Simulation summary

hydroxylated (1̄11) surface of monoclinic HfO₂ with 2.3 terminal OH/nm² and 2.3 bridging OH/nm², band of the O-H stretch of hydrogen-bonded OH bonded to two Hf (the lower in wavenumber of 2 such; one mode per cell) at the reacting site after the step O-H* + WF6 → O-WF5* + HF, in-plane cell area of 1.3 nm² by r²SCAN+rVV10 (remark: not checked against measurements; the product may have lower forms) → IR intensity per cell from the dynamic dipole normal to the surface 24 km/mol
interstitial In in Si-rich a-SiN:H (13 at.% H), defect charge +1, EF at mid-gap, mean over cells (lowest-energy site in each) by HSE06 on r²SCAN geometries (remark: not checked against measurements; the glass is a bond-switching model) → E_sol vs. isolated In atom -1.02 eV
AlAs (aluminum arsenide), tin substitutional on arsenic (Sn_As), best-case growth conditions for incorporation, μ_Sn = 0 eV and μ_As = -1.25 eV with the elemental standard states as zero by r²SCAN with HSE06 band edges (remark: not checked against measurements) → formation energy at the VBM for charge state +2 1.25 eV, formation energy at the VBM for charge state +1 1.28 eV, formation energy at the VBM for charge state 0 1.64 eV, formation energy at the VBM for charge state -1 2.54 eV, E_form (EF at midgap) 1.50 eV
NH₂/NH-terminated amorphous Si₃N₄ (4.3 NH₂/nm², 4.3 NH/nm²), reaction MoO2Br2 → MoO2Br2* (in which the surface's Si-N bond parts) at a full inhibitor layer of acetic acid (bound by AcOH + NH2* → C2H3O2* + NH3; 4.3 per nm²), in-plane cell area 1.16 nm², pressure of the gas 10 Pa by transition-state theory on rev-vdW-DF2//r²SCAN+rVV10 (remark: not checked against measurements; its edge-sharing tetrahedra may be unusually reactive; one patch of a glass that a learned potential made; the slab has a lower form; with estimated vibrations) → Arrhenius activation energy of the reaction from the adsorbed state at 400 °C 1.02 eV, log10 of the surface reaction rate constant relative to the adsorbed state, k in s⁻¹, T = 400 °C 4.8, log10 of the reverse rate constant in s⁻¹ at 400 °C 4.4, log10 of the forward turnover frequency in s⁻¹ at 400 °C, neglecting the reverse reaction -3.2